Simulation summary

Crystal; Space group; Case; Method; Theoretical smallest direct gap [eV]
B₇N₄P₃; R3m; +0.75% biaxial strain in the (0001) plane; GFN1-xTB (tight binding); 0.927
SnHgS₂; P-6m2; -; r2SCAN+rVV10; 0.242
InGaTe2; P-6m2; -; r2SCAN+D3(BJ); 0.608
ordered Sn₀.₁Si₀.₄Ge₀.₅; Imm2; -; PBEsol; 0.207